Simulation summary

compound  space group  functional  formation energy [eV per atom]  observed
Hf2LaKO6  Fm-3m  PBE  -3.22  -
β-Ge3N4  P6_3/m  PET-MAD-S 1.6 (machine-learned potential)  -0.19  Ge3N4 (phase not stated): formation enthalpy -65.3 kJ/mol (298 K)